At the DFT-r2SCAN level, the (100) surface plane of BaMg2Ag4 (I4/mmm) (top layer 2 Ag, then BaMg2) shows an outward displacement of the outermost Ag atoms relative to the slab centre of -0.15 Å.

According to r2SCAN+rVV10, the (0001) surface plane of Bi3In3S8 (R-3m) (top layer half a layer of In, then In and 4 S) has an outward displacement of the outermost In atoms relative to the slab centre of 0.23 Å.